DFT results

With HSE06, we obtain for Si_Ga in GaInZnO4 (space group No. 160) (ordered structure, +1 charge state) an on-site force constant of Si along the softest direction of 19.1 eV/Å², a Si self-force constant in the principal direction of intermediate stiffness of 36.2 eV/Å² and a maximum principal value of the onsite force-constant tensor Φii of the silicon atom of 36.2 eV/Å².